DFT results

DFT-HSE06 run on an N vacancy near the interface of SiO2 on GaN(1-100), 1.8 Å into the GaN from interface 2, at a site bonded to 4 Ga (remark: one site in one model; shallow levels aren't counted; the defect moves or rebonds away from this site; a charge may be bound only by the small cell) finished: lowest-energy charge state with the Fermi level at the GaN valence band edge = 3 e
DD-r²SCAN run on cubic diindium trioxide, Ga–Ga complex (GaIn–GaIn), ground-state structure at each charge state q (remark: not checked against measurements) finished: relaxation volume ΔV_rel of the +1 charge state, Fermi energy at the valence band edge = -13.4 Å3, relaxation volume in charge state +1 with the Fermi level at the conduction band minimum = -7.7 Å3
HSE06 on r²SCAN geometries run on amorphous In-Ga oxide (In:Ga = 1:5), O atom (bonded to 1 In and 2 Ga; 3.34 Å from the defect) at an O vacancy holding two H (charge +2; as one H on metal and a hydroxyl; the missing O was bonded to 3 Ga; nearest metals Ga at 1.9 Å, Ga at 2.2 Å, Ga at 2.3 Å, In at 3.5 Å and Ga at 3.7 Å) (remark: such values missed their lab check; a learned potential made the glass) finished: ¹⁷O NMR quadrupolar coupling parameter C_Q = 3.87 MHz
DFT-PBEsol run on w-Zn0.67Mg0.33O with 4.17% Ga and 2.08% compensating vacancies on the cation sublattice, σ = 0, monodomain, single SQS configuration, Zn29Mg16Ga2O48 (remark: not checked against measurements) finished: stress-form piezoelectric constant (e33) = 1.43 C m⁻², stress-form piezoelectric constant (e31) = -0.63 C m⁻², stress-form piezoelectric constant (e15) = -0.45 C m⁻², effective piezoelectric stress coefficient e31,f of a clamped film = -1.41 C m⁻²